| crystal | space group | system | method | result |
|---|---|---|---|---|
| rhombohedral HgCd₆Te₇ | R3m, #160 | +3% uniaxial strain along [0001] | PET-OMat-S (machine-learned potential) | energy relative to the unstrained structure 5.009 meV per atom; σ_uniaxial (tensile > 0) 1.473 GPa |
| monoclinic PtPdRb₄C₄ | C2/m, #12 | +1.5% shear strain between [010] and [100] | DFT (PBEsol) | energy relative to the unstrained structure 0.148 meV per atom; shearing stress 0.148 GPa |
| monoclinic ZrSi₂O₆ | C2, #5 | +1.2% uniaxial strain along [010] | DFT (PBEsol) | energy relative to the unstrained structure 0.167 meV per atom; σ_uniaxial (tensile > 0) 0.534 GPa |
| Ga5PAs4 | I-4 | +1.5% biaxial strain in the (001) plane, other dimensions held | GFN1-xTB (tight binding) | energy relative to the unstrained structure 4.210 meV per atom; mean in-plane stress σ∥ (positive = tensile) 1.836 GPa |
| rhombohedral BiTi₂LaO₆ | R32, #155 | -0.8% biaxial strain in the (0001) plane | SevenNet-l3i5 (machine-learned potential) | energy relative to the unstrained structure 1.102 meV per atom; mean in-plane stress σ∥ (positive = tensile) -1.791 GPa |
| orthorhombic NiPdGe₂ | Pmn2₁, #31 | -2.4% biaxial strain in the (001) plane | PET-OMat-S (machine-learned potential) | energy relative to the unstrained structure 9.078 meV per atom; mean in-plane stress σ∥ (positive = tensile) -4.065 GPa |
| orthorhombic AgNaH₂O₂ | P2₁2₁2, #18 | +3% uniaxial strain along [100], other dimensions held | DFT (PBEsol) | energy relative to the unstrained structure 1.081 meV per atom; σ_uniaxial (tensile > 0) 1.489 GPa |
| orthorhombic Sn₂Au₃Pd₃ | Pmm2, #25 | -0.8% biaxial strain in the (001) plane | PET-OMat-S (machine-learned potential) | energy relative to the unstrained structure 0.665 meV per atom; mean in-plane stress σ∥ (positive = tensile) -0.749 GPa |